Q: What does r²SCAN give for Cu4Zr2YSi4 [Immm, orthorhombic]?
A: The Si 3p orbital occupancy per atom is 3.2 and the DOS-weighted average of E − E_F over occupied Si 3p states is -3.79 eV.

Task: estimate the r²SCAN result for AuPd6Sr2Ge [C2/m, monoclinic].
Answer: Ge 4p orbital occupancy per atom 2.8 and DOS-weighted average of E − E_F over occupied Ge 4p states -3.56 eV

Q: What does r²SCAN give for VW3Cr2 [P4/mmm]?
A: The V 3d orbital occupancy per atom is 3.9, the DOS-weighted average of E − E_F over occupied V 3d states is -1.96 eV, the W 5d orbital occupancy per atom is 4.9, the DOS-weighted average of E − E_F over occupied W 5d states is -2.84 eV, the Cr 3d orbital occupancy per atom is 5.2 and the DOS-weighted average of E − E_F over occupied Cr 3d states is -2.26 eV.

Task: estimate the r2SCAN+rVV10 result for In5Te6 [C2/m, monoclinic].
Answer: In 5s orbital occupancy per atom 1.3, DOS-weighted average of E − E_F over occupied In 5s states -5.27 eV, In 5p orbital occupancy per atom 1.7, Te 5s orbital occupancy per atom 1.7, DOS-weighted average of E − E_F over occupied Te 5s states -11.42 eV and Te 5p orbital occupancy per atom 4.3